Within r²SCAN, Sc4GeS2 [Cmcm] is found to have an elongation of the equilibrium shape of 1.1, a flatness of the equilibrium shape of 1.031, a share of the equilibrium shape on its main form of face of 49 %, a mean surface energy of the equilibrium shape of 1.02 J/m², a formation energy of a 5 nm particle of -1.373 eV per atom and a sphericity of the equilibrium shape of 0.91. Within r²SCAN+rVV10, ordered Hf$_{0.5}$Ti$_{0.5}$N [P4/mmm] is found to have an elongation of the equilibrium shape of 1.04, a flatness of the equilibrium shape of 1, a mean surface energy of the equilibrium shape of 1.908 J/m², a formation energy of a 5 nm particle of -1.783 eV per atom and a sphericity of the equilibrium shape of 0.82. SmCrTeO6 [P-31c] was studied in r²SCAN+U, where its elongation of the equilibrium shape equals 1, its flatness of the equilibrium shape equals 1.15, its share of the equilibrium shape on its main form of face equals 38 %, its mean surface energy of the equilibrium shape equals 1.32 J/m², its formation energy of a 5 nm particle equals -2.260 eV per atom and its sphericity of the equilibrium shape equals 0.96. Within r²SCAN, Ce3Th4O14 [C2/m] is found to have an elongation of the equilibrium shape of 1.002, a flatness of the equilibrium shape of 1, a share of the equilibrium shape on its main form of face of 50 %, a mean surface energy of the equilibrium shape of 0.91 J/m², a formation energy of a 5 nm particle of -3.868 eV per atom and a sphericity of the equilibrium shape of 0.85. Hg$_2$CdSe$_3$ [Cc] was studied in r²SCAN+rVV10, where its elongation of the equilibrium shape equals 1.01, its flatness of the equilibrium shape equals 1.018, its mean surface energy of the equilibrium shape equals 0.36 J/m², its formation energy of a 5 nm particle equals -0.305 eV per atom and its sphericity of the equilibrium shape equals 0.91. CaNiIn$_4$ [Cmcm] was studied in r²SCAN+rVV10, where its elongation of the equilibrium shape equals 1.01, its flatness of the equilibrium shape equals 1.021, its share of the equilibrium shape on its main form of face equals 33 %, its mean surface energy of the equilibrium shape equals 1.01 J/m², its formation energy of a 5 nm particle equals -0.214 eV per atom and its sphericity of the equilibrium shape equals 0.96. Within r²SCAN, Hf$_2$CN [R$\bar{3}$m] is found to have an elongation of the equilibrium shape of 1, a flatness of the equilibrium shape of 1, a share of the equilibrium shape on its main form of face of 99 %, a mean surface energy of the equilibrium shape of 1.742 J/m², a formation energy of a 5 nm particle of -1.365 eV per atom and a sphericity of the equilibrium shape of 0.81. Within r²SCAN, HfSnO$_4$ [Cmmm] is found to have an elongation of the equilibrium shape of 1.19, a flatness of the equilibrium shape of 1.13, a share of the equilibrium shape on its main form of face of 37 %, a mean surface energy of the equilibrium shape of 1.494 J/m², a formation energy of a 5 nm particle of -2.660 eV per atom and a sphericity of the equilibrium shape of 0.93. Within r²SCAN+rVV10, Fe$_2$Ni$_3$ [C2/m] is found to have an elongation of the equilibrium shape of 1.02, a flatness of the equilibrium shape of 1.005, a mean surface energy of the equilibrium shape of 2.66 J/m², a formation energy of a 5 nm particle of 0.158 eV per atom and a sphericity of the equilibrium shape of 0.95. Within r²SCAN, wolframite-type magnesium tungstate is found to have an elongation of the equilibrium shape of 1.072, a flatness of the equilibrium shape of 1.5, a share of the equilibrium shape on its main form of face of 24 %, a mean surface energy of the equilibrium shape of 0.87 J/m², a formation energy of a 5 nm particle of -2.576 eV per atom and a sphericity of the equilibrium shape of 0.90. Mg4AuIn2 [I4/mmm] was studied in r²SCAN+rVV10, where its elongation of the equilibrium shape equals 1.03, its flatness of the equilibrium shape equals 1, its share of the equilibrium shape on its main form of face equals 32 %, its mean surface energy of the equilibrium shape equals 0.85 J/m², its formation energy of a 5 nm particle equals -0.127 eV per atom and its sphericity of the equilibrium shape equals 0.97. Within r²SCAN+rVV10, Sn2Te3 [R-3m] is found to have an elongation of the equilibrium shape of 1, a flatness of the equilibrium shape of 2.11, a share of the equilibrium shape on its main form of face of 41 %, a mean surface energy of the equilibrium shape of 0.297 J/m², a formation energy of a 5 nm particle of -0.150 eV per atom and a sphericity of the equilibrium shape of 0.83. Hg$_2$Mo$_2$O$_7$ [P2/c] was studied in r²SCAN, where its elongation of the equilibrium shape equals 1.44, its flatness of the equilibrium shape equals 1.202, its share of the equilibrium shape on its main form of face equals 43 %, its mean surface energy of the equilibrium shape equals 0.34 J/m², its formation energy of a 5 nm particle equals -1.588 eV per atom and its sphericity of the equilibrium shape equals 0.85. Within r²SCAN+rVV10, PrScSi [I4/mmm] is found to have an elongation of the equilibrium shape of 1, a flatness of the equilibrium shape of 1.42, a share of the equilibrium shape on its main form of face of 40 %, a mean surface energy of the equilibrium shape of 1.20 J/m², a formation energy of a 5 nm particle of -0.468 eV per atom and a sphericity of the equilibrium shape of 0.91. gadolinium zirconate [Fd$\bar{3}$m] was studied in r²SCAN (remark: with most of the surface rearranged), where its elongation of the equilibrium shape equals 1, its flatness of the equilibrium shape equals 1, its mean surface energy of the equilibrium shape equals 1.227 J/m², its formation energy of a 5 nm particle equals -3.613 eV per atom and its sphericity of the equilibrium shape equals 0.93. barium monosilicide [Cmcm] was studied in r²SCAN+rVV10, where its elongation of the equilibrium shape equals 1.28, its flatness of the equilibrium shape equals 1.34, its share of the equilibrium shape on its main form of face equals 48 %, its mean surface energy of the equilibrium shape equals 0.549 J/m², its formation energy of a 5 nm particle equals -0.408 eV per atom and its sphericity of the equilibrium shape equals 0.85.